Simulation summary

the transition state of the gas-phase ligand exchange WH(O)2Cl + SiH4 → WH2(O)2 + SiH3Cl, singlet path
functional: ωB97X-D3(BJ)
magnitude of the imaginary frequency: 332 cm-1
W-Si distance (additional bond between the two reactants): 3.11 Å
W-Si Mayer bond order (additional bond between the two reactants): 0.19
total Hirshfeld charge on the first reactant's atoms: -0.09 e

TS of the ligand exchange MoF5(g) + SiH2I2(g) → MoF4I(g) + SiH2FI(g), doublet path
functional: ωB97X-D3(BJ)
magnitude of the imaginary frequency: 141 cm-1
total Hirshfeld charge on the first reactant's atoms: -0.04 e
net spin population on the first reactant's atoms: 0.97

transition state of the gas-phase abstraction V(N(CH3)2)4 + CH3 → V(CH3NCH2)(N(CH3)2)3 + CH4, triplet path
functional: ωB97X-D3(BJ)
magnitude of the imaginary frequency: 1441 cm-1
total Hirshfeld charge on the first reactant's atoms: 0.05 e
net spin population on the first reactant's atoms: 1.44

TS of the ligand exchange Nb(C2H5)F4(g) + Zn(C2H5)2(g) → Nb(C2H5)2F3(g) + Zn(C2H5)F(g), singlet path
functional: ωB97X-D3(BJ)
magnitude of the imaginary frequency: 52 cm-1
total Hirshfeld charge on the first reactant's atoms: -0.13 e

transition state of the gas-phase protolysis Ir(acac)3 + CH3OH → Ir(CH3O)(acac)2 + Hacac, singlet path; Hacac: acetylacetone (enol), acac: acetylacetonate
functional: ωB97X-D3(BJ)
magnitude of the imaginary frequency: 138 cm-1
total Hirshfeld charge on the first reactant's atoms: 0.17 e

transition state of the gas-phase protolysis YCp3 + HI → YCp2I + CpH, singlet path
functional: ωB97X-D3(BJ)
magnitude of the imaginary frequency: 294 cm-1
total Hirshfeld charge on the first reactant's atoms: -0.05 e

activated complex in the gas-phase protolytic reaction between In(CH3)(OH)2 and H2O that yields In(OH)3 and CH4, singlet path
functional: ωB97X-D3(BJ)
magnitude of the imaginary frequency: 1463 cm-1
total Hirshfeld charge on the first reactant's atoms: 0.08 e

transition state of the gas-phase protolysis Pt(CH3O)(CH3)(cod) + CH3OH → Pt(CH3O)2(cod) + CH4, singlet path; cod: 1,5-cyclooctadiene
functional: ωB97X-D3(BJ)
magnitude of the imaginary frequency: 1421 cm-1
total Hirshfeld charge on the first reactant's atoms: 0.20 e

transition state of the gas-phase protolysis RhCp(CO)2 + PH3 → Rh(PH2)(CO)2 + CpH, singlet path
functional: ωB97X-D3(BJ)
magnitude of the imaginary frequency: 1126 cm-1
C-P distance (additional bond between the two reactants): 2.83 Å
C-P Mayer bond order (additional bond between the two reactants): 0.13
total Hirshfeld charge on the first reactant's atoms: -0.04 e

TS for gas-phase activation of HF by RhCl(CO) via oxidative addition to form RhHClF(CO), singlet path
functional: ωB97X-D3(BJ)
magnitude of the imaginary frequency: 1068 cm-1
total Hirshfeld charge on the first reactant's atoms: 0.19 e

transition state of the gas-phase ligand exchange Ni(CH2CHCH2)2 + SiH3N(CH3)2 → Ni(CH2CHCH2)(N(CH3)2) + SiH3CH2CHCH2, singlet path, step 1 of 2
functional: ωB97X-D3(BJ)
magnitude of the imaginary frequency: 152 cm-1
Ni-Si distance (additional bond between the two reactants): 2.61 Å
Ni-Si Mayer bond order (additional bond between the two reactants): 0.16
total Hirshfeld charge on the first reactant's atoms: 0.19 e

activated complex in the gas-phase protolytic reaction between PtHCl(CO)2 and H2 that yields PtH2(CO)2 and HCl, singlet path
functional: ωB97X-D3(BJ)
magnitude of the imaginary frequency: 713 cm-1
Pt-H distance (additional bond between the two reactants): 1.84 Å
Pt-H Mayer bond order (additional bond between the two reactants): 0.26
total Hirshfeld charge on the first reactant's atoms: -0.04 e

transition state of the gas-phase ligand exchange NiCl2 + Si(CH3)3(N(CH3)2) → Ni(N(CH3)2)Cl + SiCl(CH3)3, triplet path
functional: ωB97X-D3(BJ)
magnitude of the imaginary frequency: 161 cm-1
total Hirshfeld charge on the first reactant's atoms: -0.07 e
net spin population on the first reactant's atoms: 1.79

the transition state of the gas-phase oxidative addition RhCl(CO)2 + PH3 → RhH(PH2)Cl(CO)2, singlet path
functional: ωB97X-D3(BJ)
magnitude of the imaginary frequency: 409 cm-1
total Hirshfeld charge on the first reactant's atoms: 0.05 e

first transition state in the aqueous cleavage of the W-O bond of WO2(OH)-OWO2OH (a cluster model of WO3) by NH2OH (by its O), 3 further explicit waters, etchant at 1 mol/L, a path on which the metal first binds the new group; at this point: W-O forms and H transfer
functional: B3LYP-D4/C-PCM
magnitude of the imaginary frequency: 302 cm-1
W-O distance (forming bond): 2.525 Å
angle between the forming bond and the bond to the leaving group: 76 degrees

transition state for the gas-phase addition reaction WOF4 + Si2H6 → W(SiH3O)(SiH3)F4, singlet path
functional: ωB97X-V
magnitude of the imaginary frequency: 268 cm-1
W-Si distance (additional bond between the two reactants): 2.94 Å
W-Si Mayer bond order (additional bond between the two reactants): 0.25
total Hirshfeld charge on the first reactant's atoms: -0.12 e

transition state of the gas-phase abstraction Cu(iPr-amd) + O → Cu(CH3CH(CH2)NC(CH3)NCH(CH3)CH3) + OH, triplet path; iPr-amd: N,N'-diisopropylacetamidinate
functional: ωB97X-D3(BJ)
magnitude of the imaginary frequency: 1933 cm-1
Cu-O distance (additional bond between the two reactants): 1.80 Å
Cu-O Mayer bond order (additional bond between the two reactants): 0.95
total Hirshfeld charge on the first reactant's atoms: 0.46 e
net spin population on the first reactant's atoms: 1.38

transition state of the gas-phase protolysis CrO2Cl2 + HN(CH3)2 → CrO2(N(CH3)2)Cl + HCl, singlet path
functional: ωB97X-D3(BJ)
magnitude of the imaginary frequency: 482 cm-1
total Hirshfeld charge on the first reactant's atoms: -0.28 e

transition state for the abstraction channel leading to Ti(CH2)Cl3 + H2O in the gas-phase reaction of Ti(CH3)Cl3 with OH, doublet path
functional: ωB97X-D3(BJ)
magnitude of the imaginary frequency: 1046 cm-1
total Hirshfeld charge on the first reactant's atoms: 0.05 e
net spin population on the first reactant's atoms: 0.36

activated complex in the gas-phase protolytic reaction between MoBr4 and HCl that yields MoBr3Cl and HBr, triplet path
functional: ωB97X-D3(BJ)
magnitude of the imaginary frequency: 189 cm-1
total Hirshfeld charge on the first reactant's atoms: -0.20 e
net spin population on the first reactant's atoms: 1.98

activated complex in the gas-phase protolytic reaction between Al(CH3)ClF and HF that yields AlClF2 and CH4, singlet path
functional: ωB97X-D3(BJ)
magnitude of the imaginary frequency: 657 cm-1
total Hirshfeld charge on the first reactant's atoms: -0.05 e

activated complex in the gas-phase protolytic reaction between Ti(CH3)(NH2)Cl2 and NH3 that yields Ti(CH3)(NH2)2Cl and HCl, singlet path
functional: ωB97X-D3(BJ)
magnitude of the imaginary frequency: 564 cm-1
total Hirshfeld charge on the first reactant's atoms: -0.10 e

transition state of the gas-phase protolysis SiH(CH3)2(N(CH3)2) + H2 → SiH2(CH3)(N(CH3)2) + CH4, singlet path
functional: ωB97X-D3(BJ)
magnitude of the imaginary frequency: 1480 cm-1
Si-H distance (additional bond between the two reactants): 1.65 Å
Si-H Mayer bond order (additional bond between the two reactants): 0.29
total Hirshfeld charge on the first reactant's atoms: 0.02 e

the transition state of the gas-phase ligand exchange In(C2H5)2F + Zn(C2H5)2 → In(C2H5)3 + Zn(C2H5)F, singlet path
functional: ωB97X-D3(BJ)
magnitude of the imaginary frequency: 36 cm-1
total Hirshfeld charge on the first reactant's atoms: -0.17 e